Computed values

Task: estimate the PET-OMat-S (machine-learned potential) result for Ni2PdIr3Fe2 (Pmm2, #25) (remark: not the ground state).
Answer: bulk modulus 171 GPa